DFT results

Task: estimate the AM05 result for a ScPdIn₂(110) slab (No. 12) (11.2 Å film).
Answer: density of states within about 0.2 eV of the Fermi level 0.708 states/eV per atom

Q: What does HSE give for an AgCu₉(110) slab (No. 123) (5.5 Å film) (remark: doubtful)?
A: The density of states within about 0.2 eV of the Fermi level is 0.231 states/eV per atom.

Q: What does LDA give for a TaCo₄Al₅(101) slab (No. 123) (5.6 Å film)?
A: The density of states within about 0.2 eV of the Fermi level is 0.831 states/eV per atom.

Q: What does vdW-DF3-opt2 give for a Ti₂Pt₃(010) slab (No. 63) (9.5 Å film)?
A: The density of states within about 0.2 eV of the Fermi level is 0.773 states/eV per atom.

Task: estimate the r²SCAN result for the (10-10) surface of Hf3RhCo2Al3 (P-62m) (17.8 Å film).
Answer: density of states within about 0.2 eV of the Fermi level 0.660 states/eV per atom

Q: What does SOGGA give for the (110) surface of Ta4GaB (P4/mcc) (8.5 Å film) (remark: doubtful)?
A: The density of states within about 0.2 eV of the Fermi level is 0.724 states/eV per atom.

Q: What does GGA-PBEsol give for a film, in (101̄0) orientation, of La₆GaSb₂ (about 15 Å thick (on the ordered crystal's own axes))?
A: The density of states within about 0.2 eV of the Fermi level is 1.382 states/eV per atom.

Q: What does r²SCAN give for a La₃Ni₂Si₃(110) slab (No. 63) (7.6 Å film)?
A: The density of states within about 0.2 eV of the Fermi level is 0.716 states/eV per atom.